Within PBEsol, Mg3Al (space group Pm-3m, no. 221) is found to have a density of states within about 0.2 eV of the Fermi level of 0.405 states/eV per atom, a mean Fermi velocity of 10.08 10⁵ m/s, a shear modulus (Hill average) of 24.64 GPa, a Young's modulus (Hill average) of 62.86 GPa, an elastic constant C11 of 73.47 GPa and an elastic constant C12 of 33.19 GPa.

BAl2As3 (space group P3m1) was studied in PBEsol, where its shear modulus (Hill average) equals 46.91 GPa, its Young's modulus (Hill average) equals 118.2 GPa, its elastic constant C11 equals 142.1 GPa, its elastic constant C12 equals 45.75 GPa and its elastic constant C13 equals 44.39 GPa.

Within PBE, MnIr2Au (space group Pmm2, no. 25) (in the MnCo2Au lattice) is found to have a mean distance to the nearest neighbour of 2.551 Å and a mean distance from the Ir site to its first shell of neighbours of 2.722 Å.

YSc2AlN4 (space group I-4m2, no. 119) (uniaxial ε_[100] = +1.5%, ε⊥ = 0) was studied in PBE, where its mean distance to the nearest neighbour equals 2.190 Å, its shortest distance from Y to its first shell of neighbours equals 2.298 Å and its longest distance from Y to its first shell of neighbours equals 2.332 Å.